Calculated properties

According to HSE06 ΔSCF, a Si atom (bonded to 3 O at 1.59 to 1.62 Å and 1 N at 1.70 Å; bonded to the added O; 1.1 Å into the amorphous Si4O5N2 from the interface) at interstitial O (charge 0; 0.5 Å into the Si from the interface) in a stack of Si4O5N2 on Si(001) (remark: atoms' shifts narrowly missed their lab check; one small model of the interface; the frozen core made Si's shifts 12% too large in test molecules; includes this model's interface dipole) has a BE(Si 2p) − mean BE(Si 2p inside defect-free Si) of 2.73 eV.

According to r2SCAN+rVV10, a gain peak (mostly the antisymmetric N-C stretch of CH3 bonded to N) in the infrared difference spectrum (after less before, reacting groups only, field normal to the surface, 20 cm-1 line width) of the step O-H* + Hf(NMe2)4 → O-Hf(NMe2)3* + HNMe2 on β-Si3N4(0001) with 6.0 OH and 6.0 NH per nm² (1.5 nm² cell) (remark: such values missed their lab check in r2SCAN+rVV10; the product may have lower forms) has a harmonic frequency of 1172 1/cm.

At the ωB97M-V//ωB97X-D3(BJ) level, gaseous Co(iPr-amd)2 (name: bis(N,N'-diisopropylacetamidinato)cobalt) (remark: not a one-electron transition, so may not be a spectrum's first strong band) shows a positive-ion energy change on relaxing from the neutral's geometry of -0.34 eV.

According to r2SCAN, an O atom (bonded to 1 In and 3 Zn; 2.69 Å from the defect) at an O vacancy holding one H (charge -1; as H on metal; the missing O was bonded to 2 In and 1 Zn; nearest metals In at 1.7 Å, Zn at 1.8 Å, In at 2.6 Å, Zn at 2.8 Å and In at 3.0 Å) in amorphous In-Zn oxide (In:Zn = 1:5) (remark: not checked against measurements; a learned potential made the glass; it may ionize in a larger cell; metals trap two of the electrons, and in HSE06 such forms are almost never as stable as charge +1; without the cell's charged background, about 0.2 eV higher per unit of positive charge; with the core hole its sign may differ) has an initial-state O 1s core-level shift (CLS) from the mean O binding energy in the defect-free film of -0.06 eV and an O 1s binding energy shift in the initial-state approximation, relative to the same atom without the defect of -0.34 eV.